First-principles data

Task: estimate the GGA-PBEsol result for a neutral vacant Sc site (site 1 of 2) in Ge2PSc6Te3 (space group No. 12) (periodic cell with 36 atoms).
Answer: density of states within about 0.4 eV of the Fermi level 0.302 states/eV per atom

Q: What does HSE06 hybrid DFT give for a (001) slab of Sb4Ta5 (space group No. 87) (d_slab = 7.0 Å)?
A: The work function is 4.58 eV.

Q: What does v2-sregTM give for Mg substituting for Cu in khatyrkite (Al2Cu) (x_Mg = 25%)?
A: The density of states within about 0.4 eV of the Fermi level is 0.313 states/eV per atom.

Task: estimate the PET-MAD-S 1.6 (machine-learned potential) result for In substituting for Sn in Y5Ga2Sn (space group Fmmm) (1 in 4).
Answer: substitution energy 0.75 eV

Task: estimate the DFT-LDA result for La2Ir6Zn (space group P-3m1).
Answer: density of states within about 0.4 eV of the Fermi level 0.911 states/eV per atom

Task: estimate the PET-OMat-S (machine-learned potential) result for a (010) slab of Cr5NiS8 (space group No. 2) (d_slab = 10.3 Å) (remark: not the ground state).
Answer: surface energy 1.16 J/m²

Task: estimate the GGA-PBEsol result for a (110) slab of Ni2Ta3 (space group No. 139) (d_slab = 4.5 Å).
Answer: theoretical band gap 0.00 eV

Task: estimate the TASK result for Sc substituting for Zn in sphalerite TeZn (site fraction 1/16).
Answer: net spin moment of the cell 0.993 μB and largest spin moment on one atom 0.706 μB